Computed values

crystal	symmetry	functional	result
Bi2Ca2RbCs	P4mm	LDA	elastic stiffness c44 5.59 GPa; ν_VRH 0.294; longitudinal sound velocity v_l (polycrystalline) 2.571 km/s; polycrystalline shear wave velocity 1.388 km/s; Debye temperature (elastic) 133.8 K
La4Ni3Sb8	P-4m2	HSE06	formation energy from the elements -0.93 eV/atom